Computed values

Formula & Symmetry & Case & Method & Calculated band-gap energy [eV] \\
\hline
S$_6$SiZn$_4$ & Cc & with the lattice vectors of Cd$_4$SiS$_6$ & AM05 & 1.62 \\